DFT results

1. RbNaZnS2 (C2/c), +3.6% shear strain between [010] and [100]: DFT (PBEsol) total energy per atom referenced to zero strain 1.347 meV atom⁻¹, τ_shear 0.479 GPa
2. K2CaCdP2 (P-4m2): SCAN+rVV10 calculated E_g (direct) 1.401 eV
3. YInBr6 (C2): SCAN+rVV10 mixing enthalpy with respect to C2/m InBr3 and C2/m YBr3 12.44 meV atom⁻¹
4. Hf2RuN3 (I4/mmm): HISS calculated band-gap energy 0.00 eV
5. Ba3PCl3 (Pm-3m): BEEF-vdW elastic constant C44 11.46 GPa, Hill-averaged Poisson ratio 0.252, longitudinal wave speed c_L in a polycrystal 3.834 km/s, polycrystalline transverse sound velocity 2.209 km/s, elastic Debye temperature θ_D 216.8 K
6. CdHg6Se7 (R3m): HSE06 hybrid DFT cell volume per atom 29.4 Å³ per atom
7. SrAg2In (F-43m): DFT (PBEsol) lowest zone-centre optic mode frequency (negative when imaginary) 63.75 cm-1
8. Ta2Si3C5 (P3m1), -0.75% uniaxial strain along [0001]: MS-B86bl DOS near E_F (about ±0.2 eV) 0.289 states/eV per atom, total energy per atom referenced to zero strain 0.732 meV atom⁻¹, uniaxial stress σ (positive in tension) -2.682 GPa